Simulation summary

- CH3-functionalized a-SiO2 with 4.1 Si-CH3 sites per nm², C atom (in C12H28HfO4; bonded to H, O and 2 C; one of 4 alike) of reacted Hf(OiPr)4 (split into C9H21HfO3 (on O) and C3H7O (on Si)), coverage 0.34 per nm²: r²SCAN on r²SCAN+rVV10 geometries (remark: one small patch, and a learned potential made the glass; other products may be lower) ground-state Bader charge of C 0.55 e, Bader charge on C in the core-hole state, including the charge of the hole -0.53 e, adsorbate Bader electron gain in the core-hole state (overstates charge transfer) 0.07, peak-to-peak variation of the initial-state carbon 1s shift among like atoms 0.57 eV
- Ga-Zn-O in the amorphous phase (Ga:Zn at. ratio 1:1), O atom (bonded to 2 Ga and 1 Zn; 3.04 Å from the defect) at interstitial H (charge -1; as H on metal; nearest metals Zn at 1.7 Å, Zn at 1.7 Å, Zn at 3.2 Å, Ga at 3.3 Å and Ga at 3.3 Å): LAK on r²SCAN geometries (remark: such values missed their lab check; a learned potential made the glass; usually not the lowest form at this charge) NQCC C_Q for ¹⁷O 4.98 MHz
- pristine Rh(111), band of the antisymmetric Rh-N stretch of NH2 bonded to two Rh (2 modes per cell) at the reacting site after the step N2H4 → NH2* + NH2* (N2H4 dissociates at its N-N bond), 1.0 nm² cell: r²SCAN+rVV10 (remark: not checked against measurements; the product may have lower forms) out-of-plane IR intensity per cell 0.0 km/mol
- the reaction C2* → 2 C* on Ru/Si-terminated CsCl-type RuSi(110) precovered with 12.3 Si per nm², 0.97 nm² cell: harmonic transition-state theory on optB88-vdW//rev-vdW-DF2 (remark: the same calculation in rev-vdW-DF2 missed its lab check on clean surfaces' barriers; the saddle has no imaginary mode on a rigid slab) log₁₀(k_−1/s⁻¹), reverse step, per site with θ = 1 for each reacting adsorbate, T = 300 °C 0.0
- bare Ru(10-10), ordered monolayer of the phosphonic acid C8H19O3P (R-PO(OH)2 → RPO3H* + ½ H2, R = octyl), 3.49 molecules per nm², 2 per cell: rev-vdW-DF2 number of gauche dihedrals in the tail chains 0 per cell, average number of bonds anchoring the adsorbate to the surface 2 per molecule, average distance from the adsorbate's O to the surface Ru atoms it is bonded to 2.10 angstrom
- dissociation of adsorbed CoH(PF3) into adsorbed Co(PF3) and H on the Co/Si-terminated CoSi2(110) surface: r²SCAN+rVV10//rev-vdW-DF2 (remark: this method puts whole depositions too far uphill) ΔE_rxn (species adsorbed separately) -0.77 eV
- post-reaction complex for the gas-phase ligand metathesis SnH(CH3)3 + AlH3 → SnH2(CH3)2 + AlH2(CH3), singlet: ωB97X-D3(BJ) Al–C separation for the bond created by the reaction 1.96 angstrom, Al-C MBO (bond formed on reaction) 1.06
- hydroxylated HfO2 (monoclinic) (-111), 2.3 terminal + 2.3 bridging OH/nm^2, reaction O-H* + VO(OiPr)3 → O-VO(OiPr)2* + iPrOH (first ligand exchange), 1.31 nm² cell: HSE06-D3(BJ)//r²SCAN+rVV10 (remark: r2SCAN+rVV10 missed its lab check on barriers; includes a rearrangement after desorption) ΔE‡_overall, largest rise from any state to a subsequent one, desorption step included 0.52 eV
- 4H-silicon carbide, Sc substitutional on Si neighboring an interstitial H atom, on the quasi-cubic site of Si, net spin 1 μB at charge -1 and 0 μB at charge -2, in a metastable form at charge -1: HISS (remark: one charge is never the lowest (negative U); such values missed their lab check) E_rel (q = -1, from the q = -2 geometry) 0.56 eV, Huang–Rhys factor in charge state -1, starting from the geometry of charge state -2 12, effective phonon energy ħΩ in charge state -1, along the -1/-2 configuration coordinate 42 meV, E_rel (q = -2, from the q = -1 geometry) 1.15 eV, Huang–Rhys factor in charge state -2, starting from the geometry of charge state -1 18, effective phonon energy ħΩ in charge state -2, along the -1/-2 configuration coordinate 62 meV
- As substituting for Si at the Σ3 (112)[1-10] symmetric tilt grain boundary in diamond-cubic Si, substituting for Si 2.2 Å from the boundary plane, charge 0, one solute atom per 1.45 nm²: r²SCAN (remark: not checked against measurements; a carrier is delocalized, so it depends on the cell's size) segregation energy ΔE_seg from a bulk Si substitutional site (negative if bound) -0.09 eV
- NF3 adsorbed on bare wurtzite ZnO(10-10), coverage 0.75 per nm², reacted: split into NF (on O) and 2 × F (on Zn), 2 F-N bonds opened: r²SCAN+rVV10 (remark: not checked against measurements; other products may be lower) reactive adsorption energy E_ads vs. gas-phase adsorbate (more negative = stronger binding) -2.95 eV
- wurtzite AlN co-doped with Ca (8.33% of cation sites) and Zr (8.33% of cation sites), (0001) film at +3% biaxial strain, one quasi-random Al40Ca4Zr4N48 cell, lowest unconstrained path found for polarization reversal in 48 formula units: PBEsol (remark: not checked against measurements) energy barrier for polarization reversal 55.7 meV per formula unit
- (0001) surface of β-Si3N4 terminated by Cl (6.0 nm⁻²) and NH (6.0 nm⁻²), etch step (*N)2(*NH)SiCl + HCl(g) + H2O(g) → (*N)(*NH)SiCl2 + *NH + H2O(g) (HCl breaking the Si-N back bond (to *N), with H2O as the proton's relay), 1.50 nm² cell: RPBE//r²SCAN+rVV10 (remark: not checked against measurements) co-adsorption energy of the two reactant molecules (negative if bound) -0.12 eV, energy of the separated products relative to the separated reactants for the best site found 1.39 eV
- wurtzite aluminum nitride, C substitutional on N neighboring a Mg substitutional on Al, charge +1, spin 1/2, about C1 symmetry, nucleus: Al with 3 N at 1.85 to 1.90 Å and 1 C at 2.25 Å, 2.25 Å from the atom with the most spin: DD-PBE0 on HSE06 geometries (remark: this charge is never the stable one; the isotropic part lacks core polarization) ²⁷Al Fermi contact coupling A_iso 27.1 MHz, ²⁷Al anisotropic hyperfine constant b (A∥ = a + 2b) 6.78 MHz
- Ge(110), with one H on each top Ge atom, etch step (*Ge)(*GeH)2Ge(OH) + HF(g) → (*Ge)(*GeH)GeF(OH) + *GeH2 (HF breaking the Ge-Ge chain bond), 1.36 nm² cell: HSE06-D3(BJ)//r²SCAN+rVV10 with a ωB97M-V cluster correction (remark: r2SCAN+rVV10 missed its lab check on barriers) barrier height ΔE‡ above the adsorbed pre-reaction complex 2.39 eV, energy of the transition state with respect to the infinitely separated reactants 1.88 eV, Ea (reverse) 1.43 eV
- intermediate of the gas-phase oxidative addition Rh(hfac)(CO) + CH4 → RhH(hfac)(CH3)(CO), singlet, with both the old and the new bonds; hfac: hexafluoroacetylacetonate: r²SCAN-D4//ωB97X-D3(BJ) (remark: not checked against measurements) H − H(separated reactants) at 298 K -74.9 kJ mol⁻¹
- IrSi (Pnma), MnP-type structure, axes b < a < c, in tension along [010], other stresses relaxed: PBEsol (remark: the same calculation in r2SCAN missed its lab check; in r2SCAN an instability sets in before the peak) ideal tensile strength σ_ideal at the first Cauchy stress maximum 19.8 GPa
- hydroxylated α-Al2O3(1-102) surface, 4.1 terminal OH groups and 4.1 bridging OH groups per nm², ordered monolayer of the aminosilane C12H29NSi (O-H* + R-SiMe2(NMe2) → O-SiMe2R* + HNMe2, R = octyl), 2.05 molecules per nm², 1 per cell: r²SCAN+rVV10 on rev-vdW-DF2 geometries (remark: not checked against measurements) average reaction energy per adsorbate (uncoated surface and gas as reference, negative = favourable) -1.54 eV
- initially bare Nb(110), after adsorbing 1.1 F per nm², reaction HF(g) → F(surface) + 1/2 H2(g), 0.92 nm² cell: rev-vdW-DF2//r²SCAN+rVV10 (remark: r2SCAN+rVV10 missed its lab check) integral reaction energy at this coverage, averaged from zero coverage -1.99 eV
- reaction 2 NiCp2(g) + 3/2 [AlCl3]2(g) + 13/2 H2(g) → Ni2Al3(s) + 4 CpH(g) + 9 HCl(g): r²SCAN+rVV10//rev-vdW-DF2 (remark: this method missed its lab check, putting depositions too far uphill) electronic reaction energy ΔEr 7.30 eV, thermodynamic driving force as ΔG of reaction at 200 °C, each gas at 1 bar 5.22 eV, thermodynamic driving force as ΔG of reaction at 300 °C, each gas at 1 bar 4.73 eV, thermodynamic driving force as ΔG of reaction at 400 °C, each gas at 1 bar 4.27 eV
- bare Pt(111) surface, surface Pt atom (bonded to 9 Pt, and to Cl of the adsorbate; level with the adsorbate-free surface's top heavy atom; one of 3 alike) beside adsorbed atomic Cl, coverage 0.94 per nm²: RPBE ΔSCF on r²SCAN+rVV10 geometries Pt 4f7/2 binding energy (referenced to the Fermi level, calibrated to one measured line) 70.93 eV, ΔEB(Pt 4f7/2) relative to the substrate line -0.13 eV
- oxygen interstitial (O_i) in amorphous Ga-Zn oxide with Ga:Zn = 1:2, at a site where it rests at charge 0 as a peroxide ion, with O bonded to Zn at 1.97 Å, Ga at 2.21 Å, Zn at 2.24 Å, and O bonded to Zn at 1.93 Å, Zn at 2.00 Å: r²SCAN (remark: a learned potential made the glass; not checked against measurements, and a related check on crystals missed; a single hole may be bound too weakly; one site in one model; includes a lasting rearrangement of the glass; a lower form of another sort isn't counted; the holes would rather be in the valence band) (-/2-) charge transition level below the CBM 1.77 eV, (-/2-) charge transition level above the VBM -0.21 eV
- osmium (P6_3/mmc, hexagonal), substrate-free layer, 3.01 nm thick, parallel to the (11-20) plane, 22 atomic layers, 300 K, current along [0001]: PBEsol on rescaled r²SCAN geometries (remark: not checked against measurements; functionals differ widely on its moments) ballistic conductance per unit width at E − EF = -0.2 eV 39.2 G₀/nm, ballistic conductance per unit width at E − EF = -0.1 eV 38.1 G₀/nm, ballistic conductance per unit width at E − EF = +0.1 eV 39.7 G₀/nm, ballistic conductance per unit width at E − EF = +0.2 eV 38.4 G₀/nm
- indium on the phosphorus site near the Al2O3/indium-terminated InP(001) interface, 7.8 Å into the InP from interface 2, the lower cation-terminated (001) face of InP against Al2O3, at a site bonded to 4 In: HISS (remark: one site in one model; includes a wider rearrangement of the stack; its depth differs with its charge; the same calculation in HSE06 missed its lab check) +4/+2 trap level above the InP valence band edge 0.24 eV